Calculated properties

Boltzmann equation in r2SCAN predicts that Cr₂SiO₅ [I4₁/amd] (temperature: 600) (remark: without scattering by spins) has an avg. lattice thermal conductivity (LTC) at 600 K with the r2SCAN meta-GGA of 12.1 W m-1 K-1, a lowest principal lattice thermal conductivity at 600 K from the phonon Boltzmann equation with r2SCAN force constants of 6.67 W m-1 K-1 and a max-to-min anisotropy ratio of the phonon thermal conductivity at 600 K from r²SCAN BTE calculations of 2.23.